At the HSE06 level, Cu2ZnGeSe2STe (P1) (remark: doubtful: it includes the strain energy of another functional's geometry) shows a ΔH_mix relative to Cu₂ZnGeS₃Te (Cm) and Cu₂ZnGeSe₃Te (Cm) of 3.723 meV/atom.